Calculated properties

Cl-covered monoclinic HfO2(-111) with 2.3 terminal (on-top) and 6.9 bridging Cl per nm², recoil ejection of HfCl from the surface, 22.82 eV kick of the HfCl group as a whole away from the surface along its normal, attached through 5 Hf-O and 1 Hf-Cl bonds, Hf 2.30 Å below the topmost atom, 1.31 nm² cell at 0 K, one trajectory, fragment = kicked atoms with any co-departing ligands, minus dropped ones / r2SCAN molecular dynamics / retarding force on the leaving fragment at 109.73 fs 3.37 eV/Å / retarding force on the leaving fragment at 139.9 fs 0.43 eV/Å / retarding force on the leaving fragment at 172.9 fs 1.80 eV/Å / retarding force on the leaving fragment at 211.9 fs 2.02 eV/Å / retarding force on the leaving fragment at 259.9 fs 0.77 eV/Å / retarding force on the leaving fragment at 307.9 fs 0.59 eV/Å
F-modified α-Al2O3(0001) (O → 2 F, 7.3 nm⁻², from the bare surface), recoil ejection of AlF from the surface, 8.51 eV kick of the AlF group as a whole away from the surface along its normal, attached through 1 Al-O and 2 Al-F bonds, Al 0.88 Å below the topmost atom, 1.37 nm² cell at 0 K, one trajectory, fragment = kicked atoms with any co-departing ligands, minus dropped ones / r2SCAN molecular dynamics / retarding force on the leaving fragment at 155.91 fs -0.12 eV/Å / retarding force on the leaving fragment at 251.57 fs -0.77 eV/Å